Calculated properties

Compound	Space group	Case	Theory	Result
O5RuW	Amm2, #38	ε_biax = +2.25% in the (010) plane, all other strains zero	DFT-r2SCAN	mean distance to the closest neighbouring atom 1.905 Å; min. Ru–1NN distance 1.912 Å; maximum distance from Ru to its first-shell neighbors 2.130 Å
ordered Zr0.25Ti0.75O2	Cm, #8	ε_biax = +3% in the (010) plane, all other strains zero	DFT-PBEsol	mean distance to the closest neighbouring atom 1.932 Å; min. Ti–1NN distance 1.843 Å; maximum distance from Ti to its first-shell neighbors 2.252 Å
ordered Cd0.5Zn0.5O	P3m1, #156	fixed MgZnO2 cell	DFT-PBE	mean distance to the closest neighbouring atom 1.970 Å; mean Cd-site bond distance (CN = 4) 2.084 Å
LaMg	Pm-3m, #221	fixed LaHg cell	DFT-PBEsol	mean distance to the closest neighbouring atom 3.327 Å; mean Mg-site bond distance (CN = 8) 3.327 Å
Al6As3PSb2	P3m1, #156	ε_biax = +1.6% in the (10-10) plane, all other strains zero	DFT-PBE	mean distance to the closest neighbouring atom 2.524 Å; min. Al–1NN distance 2.423 Å; maximum distance from Al to its first-shell neighbors 2.730 Å
Al7Nb3Pt2	Fmmm, #69	fixed Nb3Ni2Al7 cell	DFT-PBEsol	mean distance to the closest neighbouring atom 2.683 Å; mean Pt-site bond distance (CN = 12) 2.774 Å
N6W5Zr	P-31m, #162	+1% [1-100] uniaxial strain, lateral dimensions fixed	DFT-PBE	mean distance to the closest neighbouring atom 2.200 Å; min. W–1NN distance 2.183 Å; maximum distance from W to its first-shell neighbors 2.234 Å
PtSe8Sn2Zr	C2/m, #12	shear strain of +1.5% between the [001] and [010] directions	DFT-r2SCAN	mean distance to the closest neighbouring atom 2.602 Å; min. Pt–1NN distance 2.519 Å; maximum distance from Pt to its first-shell neighbors 2.557 Å
Ti4MoAl3	Cm	-3% biaxial strain in the (100) plane, other dimensions held	DFT-r2SCAN	mean distance to the closest neighbouring atom 2.673 Å; min. Ti–1NN distance 2.654 Å; maximum distance from Ti to its first-shell neighbors 2.968 Å
Al16Hf3Sr3	C2/m, #12	ε_biax = -3% in the (001) plane, all other strains zero	DFT-PBE	mean distance to the closest neighbouring atom 2.673 Å; min. Al–1NN distance 2.482 Å; maximum distance from Al to its first-shell neighbors 3.302 Å
L10 PtZn	-	fixed FePt cell	DFT-PBE	mean distance to the closest neighbouring atom 2.695 Å; mean Zn-site bond distance (CN = 12) 2.705 Å
ordered Hf0.25Ti0.75Si	Pmmm, #47	shear strain of +6.75% between the [001] and [100] directions	DFT-PBEsol	mean distance to the closest neighbouring atom 2.539 Å; min. Si–1NN distance 2.503 Å; maximum distance from Si to its first-shell neighbors 2.895 Å